First-principles data

## Hf2Au2Al (space group Cmmm)
r2SCAN meta-GGA results
maximum ρλ over the transport axes: 23.0 ×10⁻¹⁶ Ω m²

## NiRu2IrAl4 (space group R-3m)
r2SCAN meta-GGA results
maximum ρλ over the transport axes: 20.3 ×10⁻¹⁶ Ω m²